Simulation summary

CoNi<sub>2</sub>Zn in #139
functional: PBEsol+DMFT
long-time d-shell moment in the paramagnet (maximum over sites): 1.308 Bohr magnetons
largest instantaneous d-shell moment m<sub>inst</sub>: 1.706 Bohr magnetons

La<sub>2</sub>MnAuN in #123, neutral N-site vacancy (V<sub>N</sub>), 30-atom cell
functional: PBEsol+DMFT
long-time d-shell moment in the paramagnet (maximum over sites): 3.844 Bohr magnetons
largest instantaneous d-shell moment m<sub>inst</sub>: 3.948 Bohr magnetons

NaCr<sub>3</sub>O<sub>8</sub> in #12
functional: PBEsol+DMFT
long-time d-shell moment in the paramagnet (maximum over sites): 2.795 Bohr magnetons
largest instantaneous d-shell moment m<sub>inst</sub>: 2.989 Bohr magnetons

FeAl<sub>6</sub> in #63
functional: PBEsol+DMFT
long-time d-shell moment in the paramagnet (maximum over sites): 0.121 Bohr magnetons
largest instantaneous d-shell moment m<sub>inst</sub>: 1.629 Bohr magnetons
QP mass enhancement: 1.115

paratellurite (tellurium dioxide), Pd-for-Te substitution (Pd<sub>Te</sub>), 1 in 8
functional: PBEsol+DMFT
long-time d-shell moment in the paramagnet (maximum over sites): 0.039 Bohr magnetons
largest instantaneous d-shell moment m<sub>inst</sub>: 1.112 Bohr magnetons

FeAsO4 in Pmn21, (100) surface, 8.7 Å film
functional: PBEsol+DMFT
remark: not the ground state
long-time d-shell moment in the paramagnet (maximum over sites): 4.723 Bohr magnetons
largest instantaneous d-shell moment m<sub>inst</sub>: 4.749 Bohr magnetons

La<sub>2</sub>Co<sub>2</sub>GeSi in #99, Ga-for-Ge substitution (Ga<sub>Ge</sub>), 1 in 4
functional: PBEsol+DMFT
long-time d-shell moment in the paramagnet (maximum over sites): 0.296 Bohr magnetons
largest instantaneous d-shell moment m<sub>inst</sub>: 1.432 Bohr magnetons

TiZn3 in P63/mmc, (0001) surface, 4.3 Å film
functional: PBEsol+DMFT
long-time d-shell moment in the paramagnet (maximum over sites): 0.568 Bohr magnetons
largest instantaneous d-shell moment m<sub>inst</sub>: 1.907 Bohr magnetons
QP mass enhancement: 1.375

Hf12Zn11CoN4 in R3m
functional: PBEsol+DMFT
long-time d-shell moment in the paramagnet (maximum over sites): 0.194 Bohr magnetons
largest instantaneous d-shell moment m<sub>inst</sub>: 1.452 Bohr magnetons

NaCoF3 in Cmcm, Cl substituting for F (site 1 of 2), 1 in 18
functional: PBEsol+DMFT
long-time d-shell moment in the paramagnet (maximum over sites): 2.940 Bohr magnetons
largest instantaneous d-shell moment m<sub>inst</sub>: 2.950 Bohr magnetons

HfPt<sub>4</sub>In in #11, Fe-for-Pt substitution (Fe<sub>Pt</sub>) (next to 3 Hf, 1 In and 8 Pt), 1 in 16
functional: PBEsol+DMFT
long-time d-shell moment in the paramagnet (maximum over sites): 2.585 Bohr magnetons
largest instantaneous d-shell moment m<sub>inst</sub>: 2.748 Bohr magnetons

Z-phase NbCrN, Sn-for-Cr substitution (Sn<sub>Cr</sub>), 1 in 8
functional: PBEsol+DMFT
long-time d-shell moment in the paramagnet (maximum over sites): 0.341 Bohr magnetons
largest instantaneous d-shell moment m<sub>inst</sub>: 1.974 Bohr magnetons

Ni<sub>3</sub>Pt<sub>3</sub>Al<sub>2</sub> in #69
functional: PBEsol+DMFT
long-time d-shell moment in the paramagnet (maximum over sites): 0.253 Bohr magnetons
largest instantaneous d-shell moment m<sub>inst</sub>: 1.032 Bohr magnetons
QP mass enhancement: 1.734

AuCo$_{3}$N in Pm$\bar{3}$m, $\mathrm{Ga_{Au}}$, 1/8 substitution
functional: PBEsol+DMFT
long-time d-shell moment in the paramagnet (maximum over sites): 0.904 Bohr magnetons
largest instantaneous d-shell moment m<sub>inst</sub>: 1.613 Bohr magnetons

Ag<sub>2</sub>CuInS<sub>4</sub> in #82
functional: PBEsol+DMFT
long-time d-shell moment in the paramagnet (maximum over sites): 0.033 Bohr magnetons
largest instantaneous d-shell moment m<sub>inst</sub>: 0.472 Bohr magnetons

molybdenum tribromide (MoBr<sub>3</sub>) in #59
functional: PBEsol+DMFT
long-time d-shell moment in the paramagnet (maximum over sites): 2.051 Bohr magnetons
largest instantaneous d-shell moment m<sub>inst</sub>: 2.452 Bohr magnetons